When Ni on Si's site in 3C-SiC (space group F-43m) (3C polytype, charge +1, spin 1/2, about C3v symmetry, nucleus: Ni with 4 C at 1.92 to 1.93 Å, part of the defect and with the most spin) is calculated with PBEsol on HSE06 geometries (remark: not checked against measurements), the quadrupole coupling eQVzz/h of ⁶¹Ni is -36.2 MHz.
When a Ni_Y center in bixbyite yttrium oxide (charge -1, spin 1, on the Y site with 6 O at a mean 2.28 Å, about S6 symmetry, nucleus: Ni with 6 O at 2.24 Å, part of the defect and with the most spin) is calculated with hybrid DFT (HSE06) (remark: not checked against measurements), the quadrupole coupling eQVzz/h of ⁶¹Ni is -6.96 MHz and the field-gradient asymmetry η is 0.00.
When a Ni_Ge center in rutile germanium dioxide (space group P4_2/mnm) (charge -1, spin 1/2, about D2h symmetry, nucleus: Ni with 6 O at 1.88 to 2.00 Å, part of the defect and with the most spin) is calculated with DD-PBE0 on HSE06 geometries (remark: not checked against measurements), the quadrupole coupling eQVzz/h of ⁶¹Ni is -58.6 MHz.
We ran hybrid DFT (HSE06) on a Ni_Zn center in zincite (zinc oxide) (charge 0, spin 1, about Cs symmetry, nucleus: Ni with 4 O at 1.96 to 1.99 Å, part of the defect and with the most spin) (remark: not checked against measurements) and found that its quadrupole coupling eQVzz/h of ⁶¹Ni is -30.4 MHz and its field-gradient asymmetry η is 0.30.